First-principles data

Crystal  Symmetry  System  Theory  Remark  Result  observed
VCo2Si3  R3m  Mn substituting for Co (next to 5 Si and 3 V), 1 in 8  r2SCAN+rVV10  -  substitution energy 1.55 eV  -
hexagonal ordered Ba0.5Sr0.5NiO3  P-6m2  -  HISS+SOC  doubtful  electron effective mass 1.31 m0  -
rhombohedral GdTlS2  R-3m  -  PBEsol  -  lattice parameter a 4.008 Å; unit-cell parameter c 22.05 Å  a = 4.1, c = 22.34 Å (alpha-NaFeO2 type)
TaCo2Al  Fm-3m  Sr substituting for Ta, 1 in 8  mBEEF  doubtful: it includes the strain energy of another functional's geometry  substitution energy 4.43 eV  -
tetragonal ScAl2Si(100) slab  I-4m2  t_film = 9.7 Å  PET-MAD-S 1.6 (machine-learned potential)  -  specific surface energy 1.30 J m-2  -
chalcopyrite CuAlS2  I-42d  Al-site Au (AuAl), 1 in every 8 substituted  LDA  doubtful  total spin moment per cell 0.448 Bohr magnetons; largest local magnetic moment (spin contribution) 0.039 Bohr magnetons  -
hexagonal Hf4AuZnN2(11-20) slab  P-6m2  t_film = 8.0 Å  r2SCAN  -  theoretical VBM–CBM gap 0.00 eV  -
monoclinic MgNiSi3  C2/m  Ni-site Cu (CuNi), 1 in every 10 substituted  PBEsol  -  electronic density of states near the Fermi level (within about 0.4 eV) 0.251 states/eV per atom  -
CaTiO3  Imma  neutral Ti vacancy, 40-atom cell  PBEsol  doubtful: the moment doesn't fit the electron count, so bands are partly filled on this k-mesh  theoretical maximum bandgap in the neighbourhood of the Fermi energy 1.920 eV; theoretical E_LUMO − E_HOMO 0.000 eV  CaTiO3 (Pnma): band gap 3.4 eV (n-type)
Nb5Ni4P4  P-1  Au substituting for Ni, 1 in 8  PBEsol  -  substitution energy 2.01 eV  -
monoclinic InGaAl4SbAs5  Cm  -  PET-OMAD-S (machine-learned potential)  -  polycrystalline P-wave velocity 4.827 km s⁻¹; S-wave velocity of the polycrystalline material 2.687 km s⁻¹; θ_D^el 305.8 K  -
tetragonal Sc2ZrZn(110) slab  P4/mmm  t_film = 6.8 Å  SevenNet-l3i5 (machine-learned potential)  -  specific surface energy 0.89 J m-2  -
monoclinic ordered Mg0.4Cd0.6Se0.4Te0.6  Cm  -  PET-MAD-S 1.6 (machine-learned potential)  -  Voigt–Reuss–Hill shear modulus 14.26 GPa; modulus of elasticity (Hill average) 38.32 GPa; Poisson's ratio (Voigt–Reuss–Hill average) 0.344; polycrystalline P-wave velocity 3.506 km s⁻¹; S-wave velocity of the polycrystalline material 1.710 km s⁻¹; θ_D^el 181.0 K  -
coloradoite (HgTe)  -  Hg-site Rh (RhHg), 1 in every 16 substituted  r2SCAN+rVV10  -  theoretical E_LUMO − E_HOMO 0.000 eV  -
orthorhombic Cd2ZnSe3  Imm2  Cd-site Ga (GaCd), 1 in every 10 substituted  PBEsol+D3  doubtful: it includes the strain energy of another functional's geometry  substitution energy 0.71 eV  -
Ba4SrZn5  P4/mmm  -  LDA  -  enthalpy of formation -0.06 eV/atom  -
orthorhombic CoPS(100) slab  Pca2_1  t_film = 8.0 Å  PBEsol  -  average nearest-neighbour interatomic distance 2.147 Å; z_max − z_min of the slab's atomic positions 6.559 Å; minimum distance between any two atoms 2.100 Å  -
ScMnGe  I4/mmm  (001) surface, 20.1 Å film  HSE06  doubtful: it includes the strain energy of another functional's geometry  specific surface energy 1.17 J m-2  -
rhombohedral Hf2Se3  R-3  neutral H at an interstitial site (H_i), simulation box of 30 atoms  LDA  -  electronic density of states near the Fermi level (within about 0.4 eV) 0.421 states/eV per atom  -
hexagonal MgPbSSe  P-6m2  neutral Se on the Pb site (SePb), 32-atom host supercell, chemical potentials taken from the elemental phases  rVV10  -  ΔE_f 2.06 eV  -
orthorhombic Fe7CoB4  Amm2  -  PBEsol  -  electronic density of states near the Fermi level (within about 0.4 eV) 0.866 states/eV per atom; spin polarization around the Fermi energy -8.61 %; largest local magnetic moment (spin contribution) 1.859 Bohr magnetons  -
fergusonite YNbO4  C2/c  Nb-site Gd (GdNb), 1 in every 4 substituted  PBEsol  -  substitution energy 3.55 eV  -
monoclinic Sn2Si6C7Ge  Cm  C-site B (BC) (site 2 of 7), 1 in every 14 substituted  PET-MAD-S 1.6 (machine-learned potential)  -  substitution energy 0.72 eV  -
tetragonal Sc5Pd4Zn(110) slab  P4/mmm  t_film = 9.2 Å  r2SCAN  doubtful  electronic density of states near the Fermi level (within about 0.2 eV) 0.616 states/eV per atom  -
rhombohedral RbHS(11-20) slab  R3m  t_film = 10.3 Å  r2SCAN  -  electron affinity 1.28 eV  -
tetragonal LaZnAl2Si  I4mm  neutral La on the Al site (LaAl), 25-atom host supercell, chemical potentials taken from the elemental phases  PBEsol  -  ΔE_f 1.74 eV  -
orthorhombic HfTa3Si2(110) slab  Fmm2  t_film = 4.4 Å  HISS+SOC  -  theoretical VBM–CBM gap 0.00 eV  -
trigonal RbMgIrCl6  P312  -  LDA  doubtful  harmonic mean of the directional hole effective masses 3.334 m0  -
triclinic Cd7Se3Te4  P1  Te-site As (AsTe) (site 2 of 4), 1 in every 8 substituted  r2SCAN  -  substitution energy 1.58 eV  -
monoclinic Au3Ag8  C2/m  -  PBEsol  -  electronic density of states near the Fermi level (within about 0.4 eV) 0.260 states/eV per atom; Voigt–Reuss–Hill shear modulus 35.58 GPa; modulus of elasticity (Hill average) 98.06 GPa; Poisson's ratio (Voigt–Reuss–Hill average) 0.378; polycrystalline P-wave velocity 3.716 km s⁻¹; S-wave velocity of the polycrystalline material 1.646 km s⁻¹  -
rhombohedral Zr3O  R-3c  O-site B (BO), 1 in every 8 substituted  PBEsol  -  substitution energy 5.46 eV  -
Pd4NiIn5  P4/mmm  (101) surface, 12.6 Å film  PBEsol  -  work function 4.48 eV  -